Computed values

- O-vacancy defect near the Hf0.5Zr0.5O2(100) (orthorhombic)/SiO2 (amorphous) interface, 5.0 Å into the amorphous SiO2 from interface 1, total charge 0, reaction: Si-Si + H2O → Si-OH + H-Si: HISS (remark: one path at one site in one model; may include a change elsewhere in the stack; the products have a lower arrangement; not checked against measurements) relative energy of the final state (zero: separated neutral site and H2O gas molecule) -1.37 eV